HSE06 + SOC predicts that conduction-band electrons in GeSe in R-3m has a Seebeck coefficient at 600 K and a carrier concentration of 1e+18 cm⁻³ of -139 μV/K, a Seebeck coefficient at 600 K and a carrier concentration of 1e+19 cm⁻³ of -257 μV/K, a Seebeck coefficient at 600 K and a carrier concentration of 1e+20 cm⁻³ of -194 μV/K and a Seebeck coefficient at 600 K and a carrier concentration of 1e+21 cm⁻³ of -68 μV/K.
r2SCAN + SOC gives p-type carriers in AgHg2InTe4 in I-42m (remark: The undoped crystal's own electrons and holes change the coefficient by 10 μV/K or more up to 10¹⁹ per cm³ at 300 K, up to 10¹⁹ at 600 K and up to 10²⁰ at 900 K, and the second set's often at heavier doping and lower temperature too. Those values, of which some even have their sign reversed, hang on the gap, and on giving electrons and holes the same relaxation time. r2SCAN usually makes a gap too narrow. HSE06 gives these bands a gap of 0.25 eV) a Seebeck coefficient at 300 K and a carrier concentration of 1e+18 cm⁻³ of -23 μV/K, a Seebeck coefficient at 300 K and a carrier concentration of 1e+19 cm⁻³ of 192 μV/K, a Seebeck coefficient at 300 K and a carrier concentration of 1e+20 cm⁻³ of 93 μV/K and a Seebeck coefficient at 300 K and a carrier concentration of 1e+21 cm⁻³ of 30 μV/K.
HSE06 + SOC predicts that p-type carriers in CdSO4 in Cmcm has a Seebeck coefficient at 900 K and a carrier concentration of 1e+18 cm⁻³ of 785 μV/K, a Seebeck coefficient at 900 K and a carrier concentration of 1e+19 cm⁻³ of 587 μV/K, a Seebeck coefficient at 900 K and a carrier concentration of 1e+20 cm⁻³ of 391 μV/K and a Seebeck coefficient at 900 K and a carrier concentration of 1e+21 cm⁻³ of 204 μV/K.
r2SCAN + SOC gives conduction-band electrons in InGa3Sb4 in P-43m (remark: The undoped crystal's own electrons and holes change the coefficient by 10 μV/K or more up to 10¹⁸ per cm³ at 600 K and up to 10¹⁹ at 900 K, and the second set's often at heavier doping and lower temperature too. Those values hang on the gap, and on giving electrons and holes the same relaxation time. r2SCAN can close a real gap) a maximum power factor divided by relaxation time at 300 K of 8.3 ×10¹⁰ W/(m K² s), a maximum power factor divided by relaxation time at 600 K of 28 ×10¹⁰ W/(m K² s) and a maximum power factor divided by relaxation time at 900 K of 53 ×10¹⁰ W/(m K² s).
r2SCAN gives NaGa(SeO3)2 in Pnma (remark: has imaginary modes; without LO-TO splitting) a highest-frequency Γ mode without LO–TO splitting of 868 cm-1.
r2SCAN + SOC predicts that conduction-band electrons in Ba3Cu2Sc2O5S2 in I4/mmm has a Seebeck coefficient at 300 K and a carrier concentration of 1e+18 cm⁻³ of -416 μV/K, a Seebeck coefficient at 300 K and a carrier concentration of 1e+19 cm⁻³ of -225 μV/K and a Seebeck coefficient at 300 K and a carrier concentration of 1e+20 cm⁻³ of -71 μV/K.
r2SCAN gives ZnBeS2 in R3m (T = 300 K) a grain-interior phonon thermal conductivity parallel to a at 100 nm grain size of 14 W m-1 K-1, a lattice thermal conductivity along the b axis within a single 100 nm grain of 14 W m-1 K-1 and a lattice thermal conductivity κL of an individual 100 nm crystallite along the c axis of 7.4 W m-1 K-1.
r2SCAN predicts that CuAuS4 in P2/c (T = 600 K) has a phonon thermal conductivity along the a axis of 3.6 W m-1 K-1, a κ_lat (b axis) of 2.0 W m-1 K-1 and a κL along c of 3.8 W m-1 K-1.
r2SCAN + SOC predicts that ScSiTe3 in P-31m (remark: The undoped crystal's own electrons and holes change the coefficient by 10 μV/K or more up to 10¹⁸ per cm³ at 600 K and up to 10¹⁹ at 900 K, and the second set's often at heavier doping and lower temperature too. Those values hang on the gap, and on giving electrons and holes the same relaxation time. r2SCAN usually makes a gap too narrow. HSE06 gives these bands a gap of 0.97 eV) has an intrinsic conductivity normalised by the relaxation time τ at 300 K of 2.5e-05 ×10¹⁸ per Ω m s, an intrinsic conductivity normalised by the relaxation time τ at 600 K of 0.024 ×10¹⁸ per Ω m s and an intrinsic conductivity normalised by the relaxation time τ at 900 K of 0.29 ×10¹⁸ per Ω m s.
r2SCAN+rVV10 predicts that Ge2OF4 in Cc (remark: without LO-TO splitting) has a highest-frequency Γ mode without LO–TO splitting of 934 cm-1.
HSE06 + SOC gives p-type carriers in NaCu3Te2 in R-3m a Seebeck coefficient at 900 K and a carrier concentration of 1e+18 cm⁻³ of 468 μV/K, a Seebeck coefficient at 900 K and a carrier concentration of 1e+19 cm⁻³ of 383 μV/K, a Seebeck coefficient at 900 K and a carrier concentration of 1e+20 cm⁻³ of 206 μV/K and a Seebeck coefficient at 900 K and a carrier concentration of 1e+21 cm⁻³ of 122 μV/K.
r2SCAN+rVV10 predicts that CsDyZnSe3 in Cmcm has an averaged Cs self-IFC of 29 N/m, an averaged Dy self-IFC of 121 N/m, an averaged Zn self-IFC of 95 N/m and an averaged Se self-IFC of 102 N/m.
HSE06 predicts that BaLaAuS3 in Cmcm has a high-frequency dielectric constant of 6.06, an optical refractive index of 2.46, a linear birefringence of 0.177, a reflectance in the transparent region below the gap of 0.178 and an optical polarizability of 23.0 Å³ per formula unit.
r2SCAN gives wurtzite GaN in P63mc a largest linear electro-optic coefficient of 0.56 pm/V, a largest product of the cubed refractive index and the Pockels coefficient of 7.31 pm/V and a largest electro-optic n³r normalised to the permittivity along the field of 0.69 pm/V.
r2SCAN gives SrMgSi in Pnma a single-axis rms displacement u_rms (Sr, 298 K) of 0.100 Å, a single-axis rms displacement u_rms (Mg, 298 K) of 0.103 Å and a single-axis rms displacement u_rms (Si, 298 K) of 0.093 Å.
HSE06 + SOC predicts that conduction-band electrons in MgZrN2 in Pnma has a Seebeck coefficient at 900 K and a carrier concentration of 1e+18 cm⁻³ of -630 μV/K, a Seebeck coefficient at 900 K and a carrier concentration of 1e+19 cm⁻³ of -432 μV/K, a Seebeck coefficient at 900 K and a carrier concentration of 1e+20 cm⁻³ of -238 μV/K and a Seebeck coefficient at 900 K and a carrier concentration of 1e+21 cm⁻³ of -87 μV/K.
r2SCAN + SOC predicts that p-type carriers in Cs2PdF6 in Fm-3m (remark: The holes are so heavy that they may hop rather than move in bands, which the calculation assumes) has a Seebeck coefficient at 600 K and a carrier concentration of 1e+18 cm⁻³ of 911 μV/K, a Seebeck coefficient at 600 K and a carrier concentration of 1e+19 cm⁻³ of 712 μV/K, a Seebeck coefficient at 600 K and a carrier concentration of 1e+20 cm⁻³ of 514 μV/K and a Seebeck coefficient at 600 K and a carrier concentration of 1e+21 cm⁻³ of 321 μV/K.
HSE06 + SOC predicts that conduction-band electrons in monoclinic GeP has a maximum power factor divided by relaxation time at 300 K of 17 ×10¹⁰ W/(m K² s), a maximum power factor divided by relaxation time at 600 K of 56 ×10¹⁰ W/(m K² s) and a maximum power factor divided by relaxation time at 900 K of 100 ×10¹⁰ W/(m K² s).
HSE06 + SOC predicts that HfZr2Ni3PdAs4 in Pm has an undoped thermopower at 300 K with ∇T along the direction of best electrical conduction of 24 μV/K, an undoped thermopower at 600 K with ∇T along the direction of best electrical conduction of 34 μV/K, an undoped thermopower at 900 K with ∇T along the direction of best electrical conduction of 38 μV/K, a Seebeck coefficient α without doping (second most conductive axis, T = 300 K) of -11 μV/K, a Seebeck coefficient α without doping (second most conductive axis, T = 600 K) of -23 μV/K and a Seebeck coefficient α without doping (second most conductive axis, T = 900 K) of -34 μV/K.
r2SCAN+U predicts that Sr2FeScO5 in Cmc21 (at 300 K) has a percentage ratio of third-order to harmonic forces under classical thermal sampling of 16, a percentage of the inverse lifetime of heat-carrying phonons due to four-phonon collisions of 6 and a wave-like tunneling share of κL in percent of 9.
r2SCAN + SOC predicts that Cu2CdO4 in I41/a (remark: The undoped crystal's own electrons and holes change the coefficient by 10 μV/K or more up to 10¹⁹ per cm³ at 600 K and up to 10²⁰ at 900 K, and the second set's often at heavier doping and lower temperature too. Those values, of which some even have their sign reversed, hang on the gap, and on giving electrons and holes the same relaxation time. r2SCAN usually makes a gap too narrow. HSE06 gives these bands a gap of 1.76 eV) has a ni at 300 K of 1.5e+15 cm^-3, a ni at 600 K of 1.5e+18 cm^-3 and a ni at 900 K of 2e+19 cm^-3.
r2SCAN predicts that Mn2As in P4/nmm has an E_form of -0.36 eV atom⁻¹.
HSE06 + SOC predicts that conduction-band electrons in ScZrTaO6 in P42nm has a maximum power factor divided by relaxation time at 300 K of 20 ×10¹⁰ W/(m K² s), a maximum power factor divided by relaxation time at 600 K of 39 ×10¹⁰ W/(m K² s) and a maximum power factor divided by relaxation time at 900 K of 48 ×10¹⁰ W/(m K² s).
r2SCAN gives Al3O3N in R-3m (at 300 K) a median heat-carrier MFP of 100 nm, a v_median of heat-carrying phonons of 6.6 km s⁻¹ and a median phonon scattering time for heat-carrying modes of 15 ps.